Calculated properties

According to RPBE on r2SCAN+rVV10 geometries, a zero-bias junction of FE Hf0.5Zr0.5O2(001) (Pca2_1) with Ti-terminated TiN(111) on both sides (8 cation planes thick, ordered alloy, rock-salt TiN strained to fit the film, abrupt single-domain model, polarization counted from cubic fluorite, with La in place of all the outermost cations and 1/2 O removed for each outermost cation at its top interface) (remark: not checked against measurements) has an up-polarity energy with respect to down polarity of -0.27 J m⁻².